First-principles data

| formula | symmetry | theory | formation energy [eV per atom] |
|---|---|---|---|
| YScZn | P4/nmm | r²SCAN+rVV10 | -0.25 |
| La2Ni2In | P4/mbm | DFT-r2SCAN | -0.44 |
| AgCd2GaSe4 | #8 | r²SCAN+rVV10 | -0.57 |
| ordered Ba0.2Sr0.8O | #12 | DFT-r2SCAN | -2.92 |
| BaNi8P4 | #87 | DFT-r2SCAN | -0.67 |
| HfVGe | #139 | DFT-r2SCAN | -0.69 |
| Ca2MgBi2 | Cmc21 | DFT-r2SCAN | -0.90 |
| GaAsSe3 | Cmc21 | HSE06+D3 | -0.35 |